According to r2SCAN meta-GGA, SrPtSn3 (I4mm) has an electric field gradient Vzz at Pt of -6.41 ×10²¹ V/m² and an EFG asymmetry parameter η at the Pt site of 0.00.